Simulation summary

With r2SCAN meta-GGA, we obtain for interstitial F in Ir (Fm-3m) (most stable site, F next to 4 Ir) a shortest F-Ir distance of 2.01 Å and a distance of F from the nearest ideal Ir site of 1.67 Å.